Calculated properties

| Formula | System | Method | Remark | Result |
|---|---|---|---|---|
| baddeleyite-type hafnia | missing O atom next to an interstitial H atom, at the O site with 3 Hf neighbors (average distance 2.08 Å), spin moment 1 μB in the 0 charge state and 0 μB in the -1 charge state, with the -1 charge state in a metastable structure | HISS | one charge is never the lowest (negative U); such values missed their lab check | relaxation energy (charge 0, from the geometry of charge -1) 1.77 eV; relaxation energy (charge -1, from the geometry of charge 0) 1.12 eV |
| α-quartz silica | F on the O site next to a missing O atom, net magnetization 1 μB (q = +2), 0 μB (q = +1), metastable geometry for q = +1 | DD-r2SCAN | one charge is never the lowest (negative U); the pair isn't bound at some charges | mass-weighted displacement ΔQ between the charge states (+2/+1) 3.85 amu^½ Å; largest displacement of an atom between the charge states (+2/+1) 0.58 Å |